DFT results

According to r2SCAN+rVV10, CuC3N3H4Br (P-1) has a hydrostatic pressure coefficient of the energy gap of 2.4 meV/GPa, a computed ∂E_g/∂(ln V) of -0.05 eV, a computed derivative of the smallest direct gap with respect to ln V of -0.50 eV and a bulk modulus of elasticity of 19.2 GPa.
According to DFT-r2SCAN, Ti2Pd2Sn (R-3m) has an ε_2^inter(3 eV) of 14 and an ε_2^inter(5 eV) of 9.3.
According to DFT-HSE06, Sr2AgTcO6 (P21/c) has a computed E_g of 1.36 eV.
According to r2SCAN+U, CaCoF6 (R-3) has a m* of holes parallel to the (001) plane of 5.1 m₀ and a hole mass parallel to the c-axis of 16 m₀.
According to DFT-r2SCAN, Ti7Nb3Ga3Sb3 (P-62m) has a calculated density of 7.00 g/cm3.
According to DFT-r2SCAN, In3HfF9 (Cc) has an energy spacing of the two uppermost valence bands of 0.00 eV.
According to DFT-r2SCAN, Mn2FeCoP2 (Pmc21) has a volume of 11.7 A^3/atom.
At the r2SCAN+rVV10 level, CaInSnBi (Pmmm) shows an avg. Bader vol. (Ca) of 14.8 Å³, an avg. Bader vol. (In) of 28.0 Å³, an avg. Bader vol. (Sn) of 31.8 Å³ and an avg. Bader vol. (Bi) of 35.5 Å³.
At the DFT-r2SCAN level, Hf3Rh2C2 (I4/mmm) shows a plasma frequency of 3.39 eV, a root mean square (RMS) electron velocity on the Fermi surface of 5.55 ×10⁵ m/s, a ρ_0 × λ of 25.4 ×10⁻¹⁶ Ω m², a smallest intraband plasma frequency of 0.97 eV, a maximum plasma frequency of 4.09 eV and a ρλ along the most favorable axis of 17.6 ×10⁻¹⁶ Ω m².
According to DFT-r2SCAN, TlBa2PuF8 (I-4m2) has a net spin moment of 0.00 μB/atom.
At the r2SCAN+rVV10 level, BaSrCdSbP (Cmc21) shows a hole effective mass along the a axis of 0.19 m₀, a m_h* (∥ b) of 1.0 m₀ and a hole mass parallel to the c-axis of 1.5 m₀.
According to DFT-r2SCAN, Ca2MnSi2 (C2/m) has a plasma frequency of 1.00 eV, a root mean square (RMS) electron velocity on the Fermi surface of 1.75 ×10⁵ m/s, a ρ_0 × λ of 106 ×10⁻¹⁶ Ω m², a smallest intraband plasma frequency of 0.63 eV, a maximum plasma frequency of 1.48 eV and a ρλ along the most favorable axis of 61.1 ×10⁻¹⁶ Ω m².
According to DFT-r2SCAN, La2Pt7Ga12 (P-6) (remark: metallic, and in good metals electrons carry most of the heat) has a bulk-to-shear modulus ratio of 3.03, a longitudinal acoustic velocity of 4.00 km s⁻¹, a shear sound velocity of 1.92 km s⁻¹, a Debye sound velocity v_D of 2.15 km s⁻¹, a Debye characteristic temperature of 247 K and an amorphous limit of the lattice thermal conductivity of 0.65 W m-1 K-1.
According to DFT-r2SCAN, Sr6Zn2In (Immm) has a μ_0M_s of 0.003 T and a spin polarisation at the Fermi level of 4 %.
According to DFT-r2SCAN, Sc3Pd2Ga4 (C2/m) has an ε_2^inter(3 eV) of 11 and an ε_2^inter(5 eV) of 10.
According to GW (G0W0 from r2SCAN), AgRhF4 (P21/c) has a computed lowest direct bandgap of 2.68 eV, a VBM quasiparticle weight Z of 0.70, a spectral weight of the quasiparticle peak at the CBM of 0.69, a computed band gap with SOC of 2.63 eV and a computed smallest same-k valence-to-conduction gap with SOC of 2.67 eV.